Calculated properties

We ran LDA on substitutional Se on the Cl site (Se_Cl) in Ti2N2ClBr [R3m] (1 in every 4 substituted) (remark: doubtful: it includes the strain energy of another functional's geometry) and found that its substitution energy E_sub is 2.67 eV.
We ran SevenNet-l3i5 (machine-learned potential) on substitutional F on the O site (F_O) in Ge2N2O [Cm] (1 in every 6 substituted) and found that its substitution energy E_sub is 0.55 eV.
We ran PBEsol on substitutional As on the Sb site (As_Sb) (site 4 of 8) in In3Al5Sb8 [Pm] (1 in every 16 substituted) (remark: doubtful) and found that its substitution energy E_sub is -0.24 eV.
We ran PBE on B substituting for C (site 5 of 5) in Hf2Si3C5 [P3m1] (1 in 15) (remark: doubtful: it includes the strain energy of another functional's geometry) and found that its substitution energy E_sub is 1.42 eV.
We ran LDA on substitutional vanadium on the Mo site in WMoSTe3 [P3m1] (1 in every 4 substituted) (remark: doubtful: it includes the strain energy of another functional's geometry) and found that its substitution energy E_sub is 0.16 eV.
When S substituting for P in Al2NP [R3m] (1 in 7) is calculated with r²SCAN (remark: doubtful: it includes the strain energy of another functional's geometry), the substitution energy E_sub is -0.82 eV.
When substitutional Al on the Hg site (Al_Hg) in Cd2HgZnSe4 [P1] (1 in every 4 substituted) is calculated with PET-OMat-S (machine-learned potential), the substitution energy E_sub is -1.12 eV.
When substitutional Ta on the W site (Ta_W) (site 2 of 2) in WN [P63/mmc] (1 in every 16 substituted) is calculated with optB88-vdW (remark: doubtful: it includes the strain energy of another functional's geometry), the substitution energy E_sub is -1.76 eV.
We ran LDA on substitutional N on the C site (N_C) (5-fold site) in rhombohedral Al4C3 (biaxial ε∥ = +1.5% on (0001), doping level 1/12) (remark: doubtful: it includes the strain energy of another functional's geometry) and found that its substitution energy E_sub is -2.13 eV.
When substitutional N on the O site (N_O) (site 1 of 2) in ScAl3O6 [R3] (1 in every 24 substituted) is calculated with SevenNet-0+D3(BJ) (machine-learned potential), the substitution energy E_sub is 5.22 eV.
When substitutional Bi on the Te site (Bi_Te) (next to 4 Cd and 2 Mn) in CdMnTe2 [Cmmm] (1 in every 16 substituted) is calculated with LDA (remark: doubtful: it includes the strain energy of another functional's geometry), the substitution energy E_sub is 1.22 eV.
When substitutional N on the C site (N_C) (site 5 of 5) in SiC [P3m1] (1 in every 20 substituted) is calculated with PET-OMat-S (machine-learned potential), the substitution energy E_sub is -1.10 eV.